{"formula": "Si(111), with one OH on each top Si atom", "case": "recoil ejection of Si(OH) from the surface, kick along the outward normal to the group Si(OH) as a whole, which has 3 Si-Si bonds to the surface and whose Si lies 2.15 Å below the highest atom, 1.15 nm² cell at 0 K, one trajectory after a recoil of 7.871 eV", "xc": "r2SCAN molecular dynamics", "net potential-energy increase ΔEp after 113.8 fs [eV]": 6.68}